DFT results

DD-PBE0 on HSE06 geometries run on wurtzite GaN, substitutional Mn impurity at the Ga site complexed with a N vacancy defect (Mn_Ga–Vac_N), charge -1, spin 2, about C1 symmetry, nucleus: Ga with 3 N at 1.96 to 2.00 Å, 2.82 Å from the atom with the most spin (remark: may be spin-contaminated; the sign means little, as η is near 1) finished: quadrupole coupling eQVzz/h of ⁶⁹Ga = -13.3 MHz